Simulation summary

Within r²SCAN+rVV10, a film of Zr(0001) on Zr-ended SrZrO₃(010) is found to have an interfacial spacing d of 1.41 Å.
the H-phase Ti₂AlN(0001)/tetragonal Mo₂N(100) interface was studied in r²SCAN+rVV10, where its work per unit area to separate the interface into two free surfaces equals 4.94 J m⁻², its shortest interatomic distance across the interface equals 1.92 Å and its contact potential equals 0.855 eV.
the rhombohedral PdCoO₂(011̄5)/hexagonal Zr₅Al₃C(0001) interface was studied in r²SCAN+rVV10, where its work per unit area to separate the interface into two free surfaces equals 4.54 J m⁻², its shortest interatomic distance across the interface equals 1.72 Å and its contact potential equals 0.0409 eV.
tetragonal MoSi₂(001) on a hexagonal AlN(101̄0) substrate was studied in r²SCAN+rVV10 with HSE06 band edges (remark: this method failed a lab check: a barrier's change between two metals on one substrate), where its Schottky barrier height for electrons equals 2.34 eV and its Schottky barrier height for holes equals 3.30 eV.